Calculated properties

gas-phase oxidative addition Cu(hfac) + HCl → CuH(hfac)Cl, hfac: hexafluoroacetylacetonate by ωB97X-D3(BJ) (remark: a species has a lower, rearranged form; a species is a high-lying triplet, not what would really form) => Cu Hirshfeld charge (product) 0.59 e